First-principles data

r2SCAN+rVV10 run on NiAu3Bi8 in R-3 finished: interband ε2 (3 eV) = 15, interband ε2 (5 eV) = 5.0
DFT-r2SCAN run on AgRhF4 in C2/c finished: calculated band gap = 1.61 eV
DFT-r2SCAN run on WNi2Rh in Pmmn finished: colour CIELAB (L*) = 84, colour CIELAB (a*) = 0.00, colour CIELAB (b*) = 0.00, colour CIELAB (C*) = 0.00
r2SCAN+U run on MgV2O2(BO3) in Pbam finished: elastic constant (C11) = 323 GPa, elastic constant (C12) = 128 GPa, elastic constant (C13) = 99.0 GPa, elastic constant (C22) = 377 GPa, elastic constant (C23) = 85.1 GPa, elastic constant (C33) = 285 GPa
r2SCAN+rVV10 run on Cs2PtI4Br2 in I4/mmm finished: distance to the next valence band = 0.41 eV
r2SCAN+U run on Mn2Nb2O7 in C2/m finished: electron mass (at 17° from the normal to the bc plane) = 1.9 m_e, electron mass (at 17° from c) = 2.8 m_e, electron mass (along b) = 8.0 m_e
DFT-r2SCAN run on Mg3NiPt2 in Cmmm finished: states at the Fermi level per eV per atom of its element (Ni 3d) = 0.29, states at the Fermi level per eV per atom of its element (Pt 5d) = 0.10
DFT-r2SCAN run on LaScSe2 in R3m finished: quadrupole coupling size (Sc) = 3.83 MHz, highest NQR line (Sc) = 0.821 MHz